Computed values

When the (001) surface of YScN2 (I41/amd) (9.3 Å film) is calculated with HSE, the conduction band minimum below the vacuum level is 2.55 eV.

When a (10-11)-oriented trigonal Ca₂BaP₂ surface (P-3m1) (7.2 Å thick film) is calculated with r²SCAN, the conduction band minimum below the vacuum level is 1.39 eV.

We ran rVV10 on an atomically thin sheet of monoclinic ordered W₀.₂₅Mo₀.₇₅SeTe (Cm) (2-layer-thick film) (remark: doubtful) and found that its conduction band minimum below the vacuum level is 4.86 eV.

We ran r²SCAN on the (11-20) surface of LiLa2TaO6 (R-3) (11.3 Å film) (remark: doubtful: the cells may differ in a second way, such as a distortion that only some of them made, so their differences needn't come from the stated change) and found that its conduction band minimum below the vacuum level is 2.46 eV.

We ran r²SCAN on the (100) surface of Zn5S4Se (I-4m2) (3.8 Å film) and found that its conduction band minimum below the vacuum level is 3.01 eV.

We ran MGGAC on a (11-20)-oriented rhombohedral ScCsS₂ surface (R3m) (5.7 Å thick film) and found that its conduction band minimum below the vacuum level is 1.98 eV.

We ran SOGGA on a (100)-oriented inverse perovskite Ba₃GeO surface (Pnma) (7.5 Å thick film) and found that its conduction band minimum below the vacuum level is 1.67 eV.

When a (11-20)-oriented delafossite AgScO₂ surface (R-3m) (6.4 Å thick film) is calculated with DFT-LDA, the conduction band minimum below the vacuum level is 3.11 eV.

When a sheet of VSe2 (R3m) (1 layer) is calculated with rVV10, the conduction band minimum below the vacuum level is 5.38 eV.

We ran DFT-LDA on the (010) surface of Y6NiBr10 (P-1) (8.1 Å film) and found that its conduction band minimum below the vacuum level is 3.73 eV.

When a (001)-oriented tetragonal K₂RbH₂F surface (I4/mmm) (8.4 Å thick film) is calculated with GGA-PBEsol, the conduction band minimum below the vacuum level is 0.81 eV.

We ran rev-vdW-DF2 on a (100)-oriented orthorhombic ordered In₀.₅Ga₀.₅P₀.₅Sb₀.₅ surface (Pmm2) (10.5 Å thick film) and found that its conduction band minimum below the vacuum level is 4.12 eV.

When a film, in (11-20) orientation, of RhKF₆ (≈8-Å-thick layer) is calculated with r²SCAN, the conduction band minimum below the vacuum level is 7.88 eV.

We ran HLE17 on the (010) face of orthorhombic sodium carbide (NaC) (Immm) (8.1 Å thick film) and found that its conduction band minimum below the vacuum level is 2.13 eV.

We ran r²SCAN on a (100)-oriented tetragonal TaAsO₅ surface (P4/n) (6.6 Å thick film) and found that its conduction band minimum below the vacuum level is 5.27 eV.

We ran GGA-PBEsol on a (010)-oriented monoclinic ordered Cd₀.₅Zn₀.₅S₀.₅Se₀.₅ surface (Pm) (10.1 Å thick film) and found that its conduction band minimum below the vacuum level is 4.08 eV.

When a (11-20)-oriented trigonal Zn₂SrF₆ surface (P-31m) (10.6 Å thick film) is calculated with optB88-vdW, the conduction band minimum below the vacuum level is 3.77 eV.

When the (001) surface of ZrSnO4 (C2/c) (7.6 Å film) is calculated with GGA-PBEsol, the conduction band minimum below the vacuum level is 4.05 eV.

When a sheet of IrSF is calculated with DFT-LDA (remark: doubtful), the conduction band minimum below the vacuum level is 4.10 eV.

We ran GGA-PBEsol on the (110) surface of LaPtAs (I41md) (7.4 Å film) and found that its conduction band minimum below the vacuum level is 3.57 eV.

When a (100)-oriented orthorhombic BiBa₂KO₅ surface (Immm) (8.6 Å thick film) is calculated with r2SCAN+rVV10, the conduction band minimum below the vacuum level is 2.44 eV.

When an atomically thin sheet of BiSb₂GaSe₆ is calculated with GGA-PBEsol, the conduction band minimum below the vacuum level is 4.77 eV.

We ran HSE on a (10-10)-oriented hexagonal VRbBr₃ surface (P6₃/mmc) (6.3 Å thick film) and found that its conduction band minimum below the vacuum level is 1.25 eV.

We ran DFT-LDA on the (010) surface of Sr2GeNAs (P21/m) (7.9 Å film) and found that its conduction band minimum below the vacuum level is 2.59 eV.

When the (11-20) surface of CuGePS (R3m) (9.3 Å film) is calculated with r²SCAN, the conduction band minimum below the vacuum level is 4.79 eV.

We ran GGA-PBEsol on a (110)-oriented cubic CaRa₂SeO₆ surface (Fm-3m) (5.9 Å thick film) and found that its conduction band minimum below the vacuum level is 3.08 eV.

When a (100)-oriented tetragonal Hg₂CuBS₄ surface (I-4) (10.9 Å thick film) is calculated with r2SCAN+rVV10, the conduction band minimum below the vacuum level is 5.11 eV.

We ran GGA-PBEsol on an atomically thin sheet of Sb₆S₄Te₅ (remark: doubtful) and found that its conduction band minimum below the vacuum level is 4.36 eV.

When an atomically thin sheet of ZnSr₂O₂I₂ is calculated with r²SCAN, the conduction band minimum below the vacuum level is 3.31 eV.

When the (110) surface of CaScAuTe3 (P21/m) (10.9 Å film) is calculated with r²SCAN, the conduction band minimum below the vacuum level is 3.70 eV.

We ran HSE on a (11-20)-oriented rhombohedral BiMg₂N surface (R-3m) (6.6 Å thick film) and found that its conduction band minimum below the vacuum level is 3.48 eV.

We ran HISS+SOC on the (110) face of tetragonal tantalum nitride (TaN) (I4₁md) (13.3 Å thick film) and found that its conduction band minimum below the vacuum level is 2.31 eV.